According to v2-sregTM, half-Heusler YbPdBi (1 1 0) (4.7 Å film) has a density of electronic states g(E) within roughly 0.2 eV on either side of the Fermi level of 0.922 states/eV per atom. At the PBEsol level, Zr2Ag3 (1 0 0) in P4/nmm, No. 129 (5.2 Å film) shows a density of electronic states g(E) within roughly 0.2 eV on either side of the Fermi level of 1.035 states/eV per atom. According to r2SCAN+D3(BJ), a two-dimensional crystal of CuO2 in R-3m, No. 166 (2 layers) has a density of electronic states g(E) within roughly 0.2 eV on either side of the Fermi level of 1.179 states/eV per atom. At the HSE06 level, MgHf4In5 in P4/mmm, No. 123 shows a density of electronic states g(E) within roughly 0.2 eV on either side of the Fermi level of 0.397 states/eV per atom. According to r2SCAN, V3WCr in C2/m has a density of electronic states g(E) within roughly 0.2 eV on either side of the Fermi level of 1.016 states/eV per atom. At the r2SCAN level, NbWMn4 (10-10) in P-3m1, No. 164 (12.2 Å film) (remark: doubtful: the cells may be in different spin or electronic states, so their differences needn't come from the stated change) shows a density of electronic states g(E) within roughly 0.2 eV on either side of the Fermi level of 1.356 states/eV per atom. At the HSE06 level, Ir4Zn5 (1 1 0) in I4/mmm, No. 139 (16.9 Å film) shows a density of electronic states g(E) within roughly 0.2 eV on either side of the Fermi level of 0.485 states/eV per atom. According to LDA, Sc4Au3Ge (10-10) in R-3m, No. 166 (6.8 Å film) has a density of electronic states g(E) within roughly 0.2 eV on either side of the Fermi level of 0.843 states/eV per atom. According to PBEsol, AgRu in R-3m, No. 166 has a density of electronic states g(E) within roughly 0.2 eV on either side of the Fermi level of 1.293 states/eV per atom and an average electron speed at the Fermi level of 3.731 10⁵ m/s. At the r2SCAN level, SrMgAgSn2 in I-4m2, No. 119 shows a density of electronic states g(E) within roughly 0.2 eV on either side of the Fermi level of 0.214 states/eV per atom. At the r2SCAN level, SrIn2Bi (1 0 0) in Pmmn, No. 59 (9.7 Å film) shows a density of electronic states g(E) within roughly 0.2 eV on either side of the Fermi level of 0.316 states/eV per atom. At the r2SCAN level, Y3Ag2In (1 1 0) in P4/mmm, No. 123 (5.1 Å film) shows a density of electronic states g(E) within roughly 0.2 eV on either side of the Fermi level of 1.323 states/eV per atom. According to PBEsol, a (001) film of Fe4Zn3 (about 10 Å thick ({100} on the underlying cubic axes), with In for the outermost Zn) has a density of electronic states g(E) within roughly 0.2 eV on either side of the Fermi level of 0.750 states/eV per atom, a spin polarization ratio near the Fermi energy of -3.93 % and a maximum spin magnetic moment on a single atom of 2.188 μB. According to HSE06, a film, in (110) orientation, of Au2AgZn (about 10 Å thick, with Cu for the outermost Ag) (remark: doubtful) has a density of electronic states g(E) within roughly 0.2 eV on either side of the Fermi level of 0.185 states/eV per atom. According to HSE06, Y3CTe (1 1 0) in Cmcm, No. 63 (14.6 Å film) has a density of electronic states g(E) within roughly 0.2 eV on either side of the Fermi level of 0.512 states/eV per atom. At the vdW-DF-cx level, PtNiZn3 (0 0 1) in C2/c, No. 15 (6.4 Å film) shows a density of electronic states g(E) within roughly 0.2 eV on either side of the Fermi level of 0.475 states/eV per atom. At the HSE06 level, La3W2N6 (1 0 1) in I4/mmm, No. 139 (11.7 Å film) shows a density of electronic states g(E) within roughly 0.2 eV on either side of the Fermi level of 0.170 states/eV per atom. According to r2SCAN, Ti6C3N2 (1 1 0) in C2/m, No. 12 (4.3 Å film) has a density of electronic states g(E) within roughly 0.2 eV on either side of the Fermi level of 0.604 states/eV per atom. According to r2SCAN, Mn6Co5Ge (0 1 0) in Cmmm, No. 65 (18.1 Å film) has a density of electronic states g(E) within roughly 0.2 eV on either side of the Fermi level of 0.517 states/eV per atom, a spin polarization ratio near the Fermi energy of 3.81 % and a maximum spin magnetic moment on a single atom of 3.769 μB. At the r2SCAN+SOC level, Ta2Al3 (1 0 0) in Fdd2, No. 43 (6.8 Å film) shows a density of electronic states g(E) within roughly 0.2 eV on either side of the Fermi level of 0.473 states/eV per atom. At the WC level, Pd4AuCu (1 0 1) in P4/mmm, No. 123 (10.7 Å film) shows a density of electronic states g(E) within roughly 0.2 eV on either side of the Fermi level of 1.353 states/eV per atom. According to r2SCAN+SOC, Hf3RhS6 (11-20) in R-3, No. 148 (12.1 Å film) has a density of electronic states g(E) within roughly 0.2 eV on either side of the Fermi level of 0.308 states/eV per atom. According to vdW-DF2, IrO3 (11-20) in R-3c, No. 167 (7.2 Å film) has a density of electronic states g(E) within roughly 0.2 eV on either side of the Fermi level of 0.507 states/eV per atom. At the HSE06 level, the (100) surface of CaIrNiP2 in I-4m2 (9.9 Å film) shows a density of electronic states g(E) within roughly 0.2 eV on either side of the Fermi level of 0.340 states/eV per atom.